Computed values

Q: What does r²SCAN give for a carbon interstitial defect in tantalum nitride (TaN) in P-6m2 (another low site, C takes a site of N and pushes that atom out, C next to 1 N, host N displaced off the lattice sites, 0.61 Å from the nearest ideal N site)?
A: The C LVM energy (lowest of 3 modes, fixed host) is 52 meV, the second-lowest of the three local vibrational mode energies of C (host atoms fixed) is 87 meV and the ħω_max of the three C modes (fixed host) is 152 meV.

Task: estimate the r²SCAN result for C trapped at a vacancy in Nb in Im-3m (nearest neighbors of C: 6 Nb).
Answer: C LVM energy (lowest of 3 modes, fixed host) 63 meV, second-lowest of the three local vibrational mode energies of C (host atoms fixed) 66 meV and ħω_max of the three C modes (fixed host) 85 meV

Task: estimate the r²SCAN result for a carbon interstitial defect in Ni-Al compound NiAl in Pm-3m (another low-lying interstitial site, carbon adjacent to 2 aluminum and 4 nickel atoms, 1.43 Å from the nearest aluminum position in the perfect crystal).
Answer: C LVM energy (lowest of 3 modes, fixed host) 67 meV, second-lowest of the three local vibrational mode energies of C (host atoms fixed) 67 meV and ħω_max of the three C modes (fixed host) 112 meV

Q: What does r²SCAN give for C trapped at a vacancy in V in Im-3m (nearest neighbors of C: 6 V) (remark: run without spin, though r2SCAN would give the crystal moments)?
A: The C LVM energy (lowest of 3 modes, fixed host) is 72 meV, the second-lowest of the three local vibrational mode energies of C (host atoms fixed) is 74 meV and the ħω_max of the three C modes (fixed host) is 88 meV.